B2Al4P5As in P3m1, -0.75% (0001) biaxial strain by DFT (PBEsol) → E(ε) − E(0) 1.194 meV atom⁻¹, ⟨σ∥⟩ (tension positive) -1.449 GPa
ordered FrTlI1.5Br0.5 in Pm, +2% [001] uniaxial strain, lateral dimensions fixed by DFT (PBEsol) → E(ε) − E(0) 1.254 meV atom⁻¹, uniaxial tensile stress (negative in compression) 0.418 GPa
AgBS2 in I-42d, -2% biaxial strain in the (001) plane by PET-OMat-S+D3(BJ) (machine-learned potential) → E(ε) − E(0) 4.780 meV atom⁻¹, ⟨σ∥⟩ (tension positive) -2.533 GPa
CV2 in P-3m1, ε_[0001] = +3%, uniaxial by GFN1-xTB (tight binding) → E(ε) − E(0) 6.505 meV atom⁻¹, uniaxial tensile stress (negative in compression) 5.175 GPa
Cd2MnS3 in P63mc, (11-20)-plane biaxial strain: +3%, cell clamped out of plane by PET-OMat-S (machine-learned potential) (remark: not the ground state) → E(ε) − E(0) 16.27 meV atom⁻¹, ⟨σ∥⟩ (tension positive) 3.315 GPa
SiC in Imm2, +1.5% biaxial strain in the (010) plane by GFN1-xTB (tight binding) → E(ε) − E(0) 6.611 meV atom⁻¹, ⟨σ∥⟩ (tension positive) 5.956 GPa
ordered Cd0.25Zn0.25Hg0.5S0.25Te0.75 in Amm2, -2.4% (001) biaxial strain by r2SCAN meta-GGA → E(ε) − E(0) 5.471 meV atom⁻¹, ⟨σ∥⟩ (tension positive) -1.198 GPa
CuInAl3GaO8 in R3m, -1% biaxial strain in the (0001) plane by r2SCAN meta-GGA → E(ε) − E(0) 2.187 meV atom⁻¹, ⟨σ∥⟩ (tension positive) -3.513 GPa
SrW2O6 in C2/m, -1.5% (001) biaxial strain by r2SCAN meta-GGA → E(ε) − E(0) 5.988 meV atom⁻¹, ⟨σ∥⟩ (tension positive) -4.615 GPa
ordered PbZr0.5Ti0.5O3 in Cm, -4.5% (010) biaxial strain by MACE-MPA-0 (machine-learned potential) → E(ε) − E(0) 40.36 meV atom⁻¹, ⟨σ∥⟩ (tension positive) -10.66 GPa
Ag2CdGeSe3Te in Cm, +1.6% (010) biaxial strain by DFT (PBEsol) → E(ε) − E(0) 3.245 meV atom⁻¹, ⟨σ∥⟩ (tension positive) 1.209 GPa
Ba2SrW2O9 in R-3m, sheared by +1.12% between the [1-100] and [0001] axes by DFT (PBEsol) → E(ε) − E(0) 0.292 meV atom⁻¹, shear component of the stress tensor 0.621 GPa
Ir2CuZn in P4mm, +1.5% [100] uniaxial strain, lateral dimensions fixed by MACE-MPA-0 (machine-learned potential) → E(ε) − E(0) 3.809 meV atom⁻¹, uniaxial tensile stress (negative in compression) 5.774 GPa
ScIn2N3 in P3m1, +1% (0001) biaxial strain by PET-MAD-S 1.6 (machine-learned potential) → E(ε) − E(0) 2.547 meV atom⁻¹, ⟨σ∥⟩ (tension positive) 2.640 GPa
zinc-blende cadmium(II) selenide, (110)-plane biaxial strain: +2%, cell clamped out of plane by PET-MAD-S 1.6 (machine-learned potential) → E(ε) − E(0) 7.525 meV atom⁻¹, ⟨σ∥⟩ (tension positive) 2.000 GPa
Si5CGe4 in I-4m2, sheared by +1.2% between the [110] and [001] axes by HSE06 hybrid DFT → E(ε) − E(0) 0.706 meV atom⁻¹, shear component of the stress tensor 1.003 GPa